Computed values

Q: What does PBEsol give for ScZr3Ru4 [R-3m]?
A: The E_form is -0.65 eV per atom.

Task: estimate the LDA result for SrPb2O2BrCl [P-1].
Answer: E_form -2.03 eV per atom

Task: estimate the PET-MAD-S 1.6 (machine-learned potential) result for PbGe3Si14C2 [Pm].
Answer: E_form 0.29 eV per atom

Q: What does LDA give for HfPtSe3Te [Cm] (remark: doubtful: it includes the strain energy of another functional's geometry)?
A: The E_form is -0.73 eV per atom.

Task: estimate the PBEsol result for NaCl-type radium oxide.
Answer: E_form -2.39 eV per atom

Q: What does PET-OMAD-S (machine-learned potential) give for Hf3ZrPd2 [P4mm]?
A: The E_form is -0.52 eV per atom.

Task: estimate the optB88-vdW result for Ca5Ir3O12 [P-62m] (remark: doubtful: it includes the strain energy of another functional's geometry).
Answer: E_form -2.27 eV per atom

Q: What does PBEsol give for Ag5Au3 [Pmm2]?
A: The E_form is -0.03 eV per atom.

Task: estimate the r2SCAN+rVV10 result for AuN2Se [P-1] (remark: doubtful: it includes the strain energy of another functional's geometry).
Answer: E_form -0.03 eV per atom

Task: estimate the LDA result for SrAgAl3Ga3 [P4mm] (remark: doubtful: it includes the strain energy of another functional's geometry).
Answer: E_form -0.27 eV per atom

Q: What does PBEsol give for Ta2CoIrGe2 [Pmc2_1]?
A: The E_form is -0.49 eV per atom.

Task: estimate the PET-OMat-S (machine-learned potential) result for Al3Sc6In2GaN12 [P-1].
Answer: E_form -1.16 eV per atom

Q: What does r2SCAN give for ordered Mg0.5Cd0.5S [Cm]?
A: The E_form is -1.22 eV per atom.

Q: What does AM05 give for CuFeCoSnGe [Pmma] (remark: doubtful: it includes the strain energy of another functional's geometry)?
A: The E_form is -0.13 eV per atom.

Q: What does PET-OMat-S (machine-learned potential) give for La3YBi4 [Cmmm]?
A: The E_form is -0.99 eV per atom.

Task: estimate the r2SCAN result for a sheet of CoSe2 [P-3m1] (1 layer) (remark: doubtful: it includes the strain energy of another functional's geometry).
Answer: E_form -0.24 eV per atom

Q: What does PET-OMAD-S (machine-learned potential) give for Ga2AlP3 [C222]?
A: The E_form is -0.45 eV per atom.

Q: What does PET-MAD-S 1.6 (machine-learned potential) give for W2Rh3Zn [P4/mmm]?
A: The E_form is -0.27 eV per atom.

Q: What does OFR2 give for NiCu4 [I4/m] (remark: doubtful: it includes the strain energy of another functional's geometry)?
A: The E_form is 0.01 eV per atom.

Task: estimate the r2SCAN+rVV10 result for Ti2Co2Pd [P4/mbm].
Answer: E_form -0.32 eV per atom

Q: What does MACE-MPA-0 (machine-learned potential) give for Zr3CoBi [P2_1/m]?
A: The E_form is -0.32 eV per atom.

Q: What does vdW-DF-cx give for MnP-type nickel monogermanide (remark: doubtful: it includes the strain energy of another functional's geometry)?
A: The E_form is -0.27 eV per atom.

Q: What does vdW-DF-C09 give for CaOCl [C2/m]?
A: The E_form is -2.55 eV per atom.

Q: What does HSE06+D3(BJ) give for Hf2VTe6 [C2/m] (remark: doubtful: it includes the strain energy of another functional's geometry)?
A: The E_form is -0.79 eV per atom.